PBEsol on rescaled r²SCAN geometries gives one additional F atom incorporated in an amorphous Cu$_{50}$Ta$_{50}$ matrix (in one cell, at the highest saddle of the easiest endless path, with nearby atoms Ta 2.12, Ta 2.17, Cu 2.27, Cu 2.32, Ta 2.34, Ta 2.66, Ta 2.72 Å away, without zero-point energy) (remark: not checked against measurements; for H in metallic glasses such barriers are mostly above the measured ones; a learned potential made the glass) an activation energy for permeation per atom relative to F$_2$ gas of -0.80 eV and an energy barrier to diffusion E$_{diff}$ of 1.52 eV. PBEsol on rescaled r²SCAN geometries predicts that an extra He atom in amorphous Ta4N5 (in one cell, at the highest saddle of the easiest endless path, with nearby atoms Ta 1.88, N 2.10, Ta 2.11, Ta 2.28 Å away, without zero-point energy) (remark: not checked against measurements; for H in metallic glasses such barriers are mostly above the measured ones; a learned potential made the glass) has an activation energy for helium permeation per atom, relative to the gas of 3.85 eV and an energy barrier to diffusion E$_{diff}$ of 3.21 eV.